DFT-r2SCAN predicts that the (114) Nb4Ta4Ag7LiO24 surface (space group No. 107) (remark: perhaps lowered by a distortion) has a specific surface energy of 1.01 J/m^2.
r2SCAN+rVV10 predicts that CuCaP (space group No. 194) has a density of 4.11 g cm⁻³, an energy above the convex hull of competing phases of -125 meV atom⁻¹, an E_coh of 4.30 eV/atom and a DOS(E_F) of 0.04 per eV per atom.